Calculated properties

Calculations on monoclinic In₂SnGeO₇ in Cm with hybrid DFT (HSE06) yield a calculated min. direct gap of 3.582 eV.

Calculations on monoclinic C₆FI₂N₃O₆ in C2 (-1% uniaxial strain along [001]) with HSE06+D3 yield a calculated min. direct gap of 3.205 eV, an elastic strain energy of 0.209 meV/atom and a uniaxial stress (+ tensile, − compressive) of -0.076 GPa.

With PBEsol+D3(BJ), we obtain for orthorhombic ordered Cd₀.₅Zn₀.₅Te in Pna2₁ a calculated min. direct gap of 0.806 eV.

Calculations on rhombohedral Li₃NbS₃Se in R3m with DFT-PBEsol yield a calculated min. direct gap of 2.908 eV.